First-principles data

HSE06+D3 gives monoclinic Bi2Se2Te (space group C2/m, #12) an a-axis length of 7.311 Å, a unit-cell parameter b of 4.221 Å, a lattice constant c of 10.32 Å, a theoretical density of 7.546 g/cm3, a ⟨d_NN⟩ of 2.928 Å and an avg. distance from Se to its 3 NNs of 2.854 Å. When Bi2Se2Te (skippenite, R-3m) is measured, the density is 7.94 g/cm³ (calculated from X-ray cell).
PBEsol gives a cobalt substitutional on nickel (CoNi) (site 2 of 3) in tetragonal Fe3Pt2Ni5 (space group P4/mmm, #123) (20% Co) an a-axis length of 2.583 Å, a lattice constant c of 17.63 Å, an average distance from the dopant site to its 12 nearest neighbors of 2.561 Å and a lattice volume change on a per-atom basis of 0.111 %.
r2SCAN gives rhombohedral Y8PtSe3S4 (space group R-3m, #166) an a-axis length of 8.021 Å and a lattice constant c of 19.61 Å.
r2SCAN predicts that rhombohedral HgGaSbTe (space group R3m, #160) has an a-axis length of 4.453 Å, a lattice constant c of 22.31 Å, a theoretical density of 6.758 g/cm3, a ⟨d_NN⟩ of 2.684 Å and a minimum interatomic distance of 2.652 Å.